DFT results

Formula; Symmetry; Case; Theory; Remark; Result; experiment
Cu₃TaSe₄; P-43m, #215; -; PET-OMat-S+D3(BJ) (machine-learned potential); -; volume 22 Å³/atom; -
MgGeN2; R-3m; -; DFT (PBEsol); -; volume 9 Å³/atom; -
InGa2P3; P3m1; neutral Ga interstitial, 24-atom cell, from the pure elements; DFT (PBEsol); doubtful; defect formation energy 2.8 eV; -
NbWSe₄; P-3m1, #164; chlorine-for-selenium substitution (ClSe) (site 4 of 4), 1 of 24 replaced; DFT (PBE); doubtful; density of states within about 0.4 eV of the Fermi level 0.348 states/eV per atom; -
cubic RbCaF₃; -; neutral fluorine monovacancy (VF), supercell of 40 atoms; r2SCAN meta-GGA; -; "mean outward shift of the defect site's first shell of neighbours -0.011 Å; largest shift of a host atom 0.118 Å"; -
Ge₂SiN₄; I-42d, #122; neutral silicon monovacancy (VSi), supercell of 28 atoms; DFT (PBE); -; "net spin moment of the cell 4 μB; largest spin moment on one atom 0.261 μB"; -
Ta₃Nb₄W; Pmmm, #47; -; optB88-vdW; -; theoretical band gap 0.0 eV; -
hcp Hf; P63/mmc; (11-20) surface, 4.8 Å film; DFT (PBE); -; "mean distance to the nearest neighbour 2.985 Å; distance between the film's outermost nuclei 2.973 Å; shortest distance between two atoms 2.973 Å"; -
ZnInAlO₄; Imma, #74; -; HSE06@PBE; -; theoretical band gap 3.8 eV; -
GaS; P63mc; Bi substituting for S (site 1 of 4), 1 in 24; DFT-LDA; doubtful: the moment doesn't fit the electron count, so bands are partly filled on this k-mesh; "net spin moment of the cell 0.737 μB; largest spin moment on one atom 0.367 μB"; -
WMoAl₁₀; P312, #149; neutral aluminum monovacancy (VAl) (site 5 of 5), 36-atom cell, chemical potentials of the pure elements; DFT (PBE); -; defect formation energy 2.0 eV; -
NbV₂MoO₆; R3, #146; -; PBE+D2; doubtful: it includes the strain energy of another functional's geometry; energy of formation -2.1 eV/atom; -
AlIr; R-3m, #166; -; DFT-LDA; -; "lattice constant a 2.808 Å; lattice constant c 12.11 Å; density 13.20 g/cm³; mean distance to the nearest neighbour 2.589 Å; shortest distance between two atoms 2.589 Å"; AlIr (Pm-3m): density 13.709 g/cm³ (X-ray)
MoWSe₄; P-6m2, #187; arsenic-for-selenium substitution (AsSe) (next to 3 W), 1 of 16 replaced; PBE+D3(BJ); -; "lattice constant a 3.287 Å; lattice constant c 12.57 Å; mean distance from the doped site to its 3 nearest neighbours 2.528 Å; change in volume per atom -0.940 %"; -
Hg₂Sb₂Se₅S; -; isolated sheet; DFT (PBEsol); doubtful; ionization energy 5.6 eV; -
LiFeAs; P4/nmm, #129; neutral hydrogen interstitial (Hᵢ), supercell of 24 atoms; DFT (PBE); doubtful; largest shift of a host atom 0.309 Å; -
TiCrSb₂(10-10); P-3m1, #164; 14.0 Å thick; r2SCAN meta-GGA; doubtful; work function 4.9 eV; -
TiVZn₆; P4/mmm, #123; -; DFT (PBE); -; density of states within about 0.4 eV of the Fermi level 0.625 states/eV per atom; -
PbSiGe₂; P-4m2, #115; neutral lead self-interstitial (Pbᵢ), supercell of 32 atoms; DFT (PBEsol); doubtful: the cells may differ in a second way, such as a distortion that only some of them made, so their differences needn't come from the stated change; density of states within about 0.4 eV of the Fermi level 0.396 states/eV per atom; -
alpha-SnO; P4/nmm; Sb substituting for Sn, 1 in 16; rev-vdW-DF2; -; substitution energy 1.1 eV; -
TiVC₂(110); P4/mmm, #123; 16.8 Å thick; DFT (PBEsol); -; "mean distance to the nearest neighbour 2.060 Å; distance between the film's outermost nuclei 14.80 Å; shortest distance between two atoms 1.919 Å"; -
TaGaP; P-62m; As substituting for P (next to 3 Ga and 6 Ta), 16.7% As; DFT (PBEsol); -; "lattice constant a 6.962 Å; lattice constant c 3.366 Å; mean distance from the doped site to its 9 nearest neighbours 2.669 Å; change in volume per atom 2.005 %"; -
CsCl-type LiAg; Pm-3m; (110) surface, 4.4 Å film; DFT (PBEsol); -; density of states within about 0.2 eV of the Fermi level 0.313 states/eV per atom; -
AgBiS₂(11-20); R-3m, #166; 4.0 Å thick; DFT-LDA; -; surface energy 0.5 J/m2; -